* α-cristobalite SiO2(101) with 4.9 single silanols per nm², reaction Ge-O-H* + Ti(OMe)4 → Ge-O-Ti(OMe)3* + MeOH (next cycle's ligand exchange; following O-H* + GeCl4 → O-GeCl3* + HCl and then O-GeCl3* + H2O → O-GeCl2(OH)* + HCl and then O-GeCl2(OH)* + H2O → O-GeCl(OH)2* + HCl and then O-GeCl(OH)2* + H2O → O-Ge(OH)3* + HCl; the grafted Ge is bonded to one O of the surface), 1.63 nm² cell: r²SCAN+rVV10 zero-point correction to the barrier height measured from the adsorbed reactants -0.09 eV, vibrational zero-point contribution to the saddle-point energy relative to the reactants at infinite separation -0.05 eV, ZPE(adsorbed pre-reaction complex) − ZPE(separated reactants) 0.04 eV, ΔZPVE from isolated reactants to isolated products 0.00 eV
* clean Si(001) 2×1, reaction Bi (second layer) + Si (top layer) → Bi (top layer) + Si (second layer) (direct exchange between the top two layers; the two bonded atoms swap places directly, with no adatom or vacancy to help), 2.36 nm² cell: r²SCAN+rVV10 zero-point correction to the reaction barrier measured from an intermediate state -0.03 eV, change in the calculated reaction energy on including ZPE 0.02 eV
* otherwise clean AlAs(110), reaction Cl* + H* → HCl(g) (recombinative desorption) at two bonded surface atoms (Al-Cl and As-H), 1.36 nm² cell: r²SCAN+rVV10 zero-point correction to the activation barrier -0.11 eV, ΔZPE (reactants → separated products) -0.06 eV
* otherwise clean GaAs(110), strained by −3.0% in its plane, reaction H* + H* → H2(g) (recombinative desorption) at two bonded surface atoms (Ga-H and As-H), 1.27 nm² cell: r²SCAN+rVV10 zero-point correction to the activation barrier -0.08 eV, zero-point vibrational contribution to the energy of reaction to the separated products -0.12 eV
* hydroxylated monoclinic HfO2(-111), with 2.3 terminal OH and 2.3 bridging OH per nm², reaction O-ZnEt* + H2O → O-Zn(OH)* + C2H6 (co-reactant's ligand exchange; following O-H* + ZnEt2 → O-ZnEt* + C2H6; the grafted Zn is bonded to one O and one OH of the surface), 1.31 nm² cell: r²SCAN+rVV10 ΔZPE‡ (transition state minus adsorbed state) -0.12 eV, change in the transition-state energy on including ZPE, versus separated reactants -0.01 eV, ZPE shift of the initial-state adsorption energy (before reaction) 0.12 eV, difference in zero-point energy between the separated products and the separated reactants (products minus reactants) 0.10 eV
* H-covered Si0.5Ge0.5(100) surface (2×1, 1 H on each dimer atom), etch step (*Ge)2(*GeH)SiF + HF(g) + H2O(g) → (*Ge)(*GeH)SiF2 + *GeH + H2O(g) (HF breaking the Si-Ge back bond, with H2O as the proton's relay), at the Si that starts bonded to F at 1.61, Ge at 2.38, Ge at 2.39 and Ge at 2.45 Å, whose 2.39 Å bond breaks, 1.22 nm² cell: r²SCAN+rVV10 (remark: one random arrangement of the alloy; the saddle covers only a later part of the step) ΔZPE‡ (relative to the adsorbed state) -0.08 eV, transition-state ZPVE relative to that of the separated reactants 0.09 eV
* MgF2(110) surface, ligand transfer F* + B(CH3)3 → CH3* + BF(CH3)2, which hands CH3 to a top Mg atom (originally bonded to 5 F), 1.58 nm² cell: r²SCAN+rVV10 zero-point energy correction to the activation barrier, relative to the adsorbed state -0.09 eV, difference in zero-point vibrational energy between the transition state and the separated reactants -0.07 eV, zero-point energy change upon adsorption prior to reaction 0.02 eV
* Ge(110), with one H on each top Ge atom, etch step (*Ge)(*GeH)2Ge(OCH3) + HF(g) → (*Ge)(*GeH)GeF(OCH3) + *GeH2 (HF breaking the Ge-Ge chain bond), 1.36 nm² cell: r²SCAN+rVV10 ΔZPE‡ (relative to the adsorbed state) -0.17 eV, transition-state ZPVE relative to that of the separated reactants -0.09 eV, zero-point energy term in the adsorption energy of the pre-reaction complex 0.08 eV, ΔE_ZPE for forming the product from the separated reactants 0.02 eV